| Formula | Space group | Case | Functional | Remark | Result |
|---|---|---|---|---|---|
| RuRhCo₂Al₄ | #25 | +0.5% uniaxial strain parallel to [001] | PBEsol | - | density of states within about 0.4 eV of the Fermi level 0.400 states/eV per atom; energy relative to the unstrained cell 0.256 meV/atom; uniaxial stress, positive in tension 1.575 GPa |
| Mg2AgCd | Fm-3m | - | PBEsol | - | lattice constant a 6.713 Å; density 5.903 g/cm³; mean distance to the nearest neighbour 2.907 Å; shortest distance from Cd to its first shell of neighbours 2.907 Å; longest distance from Cd to its first shell of neighbours 2.907 Å |
| LiScO₂ | #194 | - | PBE | - | volume 13 Å³ per atom |
| ScGe₂SbS₅ | #156 | - | GLLB-SC | - | mean electron effective mass 0.75 electron masses |
| Ba2HfO4 | I4/mmm | -3% uniaxial strain along [001] | PET-OMat-S (machine-learned potential) | - | energy relative to the unstrained cell 8.167 meV/atom; uniaxial stress, positive in tension -5.324 GPa |
| NbSiC₂ | #156 | - | PET-MAD-S 1.6 (machine-learned potential) | - | formation energy -0.1 eV per atom |
| ordered PbS₀.₅Se₀.₅ | #166 | (112̄0) biaxial strain, ε = +3% | PBEsol | - | lowest optical phonon at the zone centre (negative if imaginary) -31.35 cm⁻¹ |
| Cd₂Si₂As₃I₃ | #8 | - | revPBE | doubtful: it includes the strain energy of another functional's geometry | formation energy -0.1 eV per atom |
| CoAgCu | #44 | - | PBEsol | - | net magnetic moment 0.5 μB per atom |
| Zr₂Fe₃Al | #194 | - | PBE | - | volume 15 Å³ per atom |
| Sb₂SSeTe | #160 | (0001) biaxial strain, ε = -0.75% | GW (G0W0 from PBE) | - | calculated band gap 0.7 eV |
| AuScHf₂O₆ | #25 | - | rSCAN | - | calculated band gap 1.8 eV |